[r2SCAN+rVV10] dimer-reconstructed (100) face of Si₀.₅Ge₀.₅ with OH bound to each dimer's silicon atom and H to its germanium partner, alternating sides along the row, etch step (*Ge)2(*GeH)Si(OH) + H2O(g) + H2O(g) → (*Ge)(*GeH)Si(OH)2 + *GeH + H2O(g) (H2O breaking the Si-Ge back bond, with a second H2O as the proton's relay), at the Si atom initially bonded to one O (1.66 Å) and three Ge (2.39, 2.39, 2.46 Å), 2.39 Å bond cleaved, 1.22 nm² surface cell (remark: one random arrangement of the alloy): lower limit for the imaginary reaction-coordinate frequency of the activated complex = 532 cm⁻¹
[r2SCAN+rVV10] low quartz SiO₂(101̄0) with 7.6 vicinal silanols per square nanometre, etch step (*O)2Si(OH)2 + H2O(g) → (*O)Si(OH)3 + *OH (H2O breaking the Si-O back bond, with a neighbouring group of the surface as the proton's relay; once the site has reacted with 1 H2O), 1.31 nm² slab model: lower limit for the imaginary reaction-coordinate frequency of the activated complex = 925 cm⁻¹
[r2SCAN+rVV10] Si(100)-(2×1):Cl with one Cl per dimer atom, etch step (*O)2(*SiCl)SiCl + Cl2(g) → (*O)2SiCl2 + *SiCl2 (Cl2 breaking the Si-Si dimer bond; O inserted in two of its back bonds), 1.18 nm² slab model (remark: so low a frequency is only rough): lower limit for the imaginary reaction-coordinate frequency of the activated complex = 105 cm⁻¹
[r2SCAN+rVV10] wurtzite ZnO(0001) with a bridging hydroxyl coverage of 5.6 OH/nm², reaction O-ZnEt* + H2O2 → O-Zn(OEt)* + H2O (oxidant's insertion; following O-H* + ZnEt2 → O-ZnEt* + C2H6; the grafted Zn is bonded to one O and one OH of the surface), lateral cell area of 1.08 nm² (remark: other bonds change too; the polar slab has an unscreened field; the saddle covers only a later part of the step): lower bound on the size of the imaginary frequency along the reaction coordinate at the TS = 406 cm⁻¹